Calculated properties

Compound; System; Method; Remark; Change in adsorption energy from the clean surface (positive if weaker) [eV]
OH adsorbed on (CH3)3CN-precovered Mo(110) with 2.9 (CH3)3CN per nm²; surface cell area 1.75 nm²; optB88-vdW//rev-vdW-DF2; "the same calculation in rev-vdW-DF2 missed its lab check on clean surfaces; the clean surface's cell may differ in width"; 0.07